{"compound": "a-InGaZnO4 obtained at a quenching rate of 3 K ps⁻¹", "system": "O atom (bonded to 3 Ga; 2.74 Å from the defect) at interstitial H (charge +1; as a hydroxyl; nearest metals Ga at 2.3 Å, In at 2.5 Å, In at 2.8 Å, In at 3.1 Å and Zn at 3.2 Å)", "method": "LAK on r2SCAN geometries", "remark": "such values missed their lab check; a learned potential made the glass", "quadrupole coupling C_Q of ¹⁷O [MHz]": 5.00}